Calculations on Ti4Pd15Au (P4/mmm) with r2SCAN meta-GGA yield a modulus of rigidity (G) of 82 GPa and an elastic modulus (E) of 214 GPa.

With r2SCAN meta-GGA, we obtain for AcNiZn2 (Cmcm) a second-largest principal plasma energy ħω_p as a fraction of the largest of 0.81, a flat-surface absorptance averaged over the solar spectrum of 37 %, a luminous transmittance in daylight (10 nm film) of 23 %, a quasi-static Q<sub>LSPR</sub> (−ε<sub>1</sub>/ε<sub>2</sub>) at 300 nm of 0.654, an optical reflectivity at a wavelength of 300 nm of 55 % and a reflectance contrast between polarisations at 300 nm of 1 points.

Calculations on an orthorhombic Au3 Ga8 Tb3(112) slab (Immm) with r2SCAN meta-GGA yield a vacuum work function of 4.0 eV.

With r2SCAN meta-GGA, we obtain for orthorhombic Al1 C1 N1 Si1 (Pca2<sub>1</sub>) a mass density of 3.24 g/cm^3, a formation energy ΔE<sub>cp</sub> relative to the most competing phases of 59 meV/atom and an atomization energy per atom of 6.07 eV per atom.